Computed values

crystal, space group, system, method, remark, net spin moment [μB/atom]
CaMnIrGe2, I-4m2, "(100) surface, 8.0 Å film", DFT (LDA), -, 0.62
Mn₂FeCo, "I4/mmm, No. 139", -, DFT-PBEsol, doubtful, 0.19
Ca₆VO₈, "Fm3̄m, No. 225", -, DFT-HSE06, -, 0.07
RuAg₆IrPd, "Imm2, No. 44", -, DFT-PBEsol, -, 0.26
BaOsF₆(112̄0), "R3̄, No. 148", 7.5-Å-thick slab, r2SCAN+D3(BJ)-ATM, -, 0.25
Co2PtNi, I4/mmm, -, WC, -, 1.16
Ruddlesden-Popper Sr3Fe2O6, I4/mmm, "(101) surface, 11.2 Å film", AM05, not the ground state, 0.81
KGdS₂(112̄0), "R3̄m, No. 166", 4.0-Å-thick slab, PBEsol+SOC, -, 1.74